DFT results

Compound  Case  Functional  Remark  NQCC C_Q for Ga-71 [MHz]  Quadrupolar asymmetry parameter ηQ
amorphous InGaZnO4 (cooled at 3 K/ps)  Ga atom (with a share of the trapped electrons; neighbours O at 1.85, 2.04 and 2.09 Å; nearest metal Zn at 2.61 Å; 1.56 Å from the defect) at an O vacancy holding one H (charge -1; as H on metal; the missing O was bonded to 2 Ga and 1 Zn; nearest metals Ga at 1.6 Å, Zn at 1.7 Å, Ga at 2.1 Å, Ga at 3.1 Å and Zn at 3.5 Å)  r2SCAN meta-GGA  such values missed their lab check; a learned potential made the glass; it may ionize in a larger cell; metals trap two of the electrons, and in HSE06 such forms are almost never as stable as charge +1  -29.5  0.81